Calculated properties

Cu$_{2}$Gd (space group Imma) by HSE -> density of states within about 0.4 eV of the Fermi energy 0.545 states/eV per atom, spin polarization near the Fermi level 14.40 %, max. atomic spin moment m$_{s}$ 7.204 Bohr magnetons
CoIr$_{2}$Ta (space group Ama2) by PET-OMat-S (machine-learned potential) -> bulk modulus 275 GPa
AsGaSiTe, two-dimensional structure, two layers, parallel, Te over Si by BEEF-vdW (remark: doubtful) -> electron affinity (EA) 4.73 eV
BiInSn (space group P3m1) by PET-OMAD-S (machine-learned potential) -> V/N 27.6 Å³ per atom
C$_{3}$Nb$_{2}$W$_{2}$ (space group C2/m) by PET-MAD-S 1.6 (machine-learned potential) -> V/N 11.8 Å³ per atom
GeHfNi (space group P$\bar{6}$m2) by PET-OMat-S (machine-learned potential) -> elastic constant C$_{44}$ 86.46 GPa, maximum phonon frequency at Γ (simulation cell) 278.9 1/cm, Poisson's ratio (Voigt–Reuss–Hill average) 0.295, longitudinal acoustic velocity (polycrystalline average) 4.676 km s⁻¹, shear sound speed (polycrystalline) 2.520 km s⁻¹, Debye characteristic temperature from elastic data 335.8 K
InNb$_{6}$Tl (space group Pm$\bar{3}$), 1 + 1 superlattice by HSE -> density of states within about 0.4 eV of the Fermi energy 0.983 states/eV per atom
AlGaMgSe$_{4}$ (space group P2), 2 + 2 superlattice by GGA-PBEsol (remark: doubtful) -> m$_{h}$* (harmonic average over directions) 0.943 m_e